DFT results

PBEsol on rescaled r²SCAN geometries gives cleavage through a sheet of S on Cu sites in the (100) plane of Cu (Fm-3m) (3.92 S per nm² or 1 per 4 primitive cells of the plane, neutral cell, cut between atomic planes 1.79 Å apart) (remark: not checked against measurements) a change in the rigid work of separation per S atom (from the pure crystal's) of -1.24 eV, a peak traction (in rigid separation, estimated at r2SCAN's peak opening) of 19.4 GPa and a relative change in the peak traction (from the pure crystal's, estimated at r2SCAN's peak opening) of -22.3 %.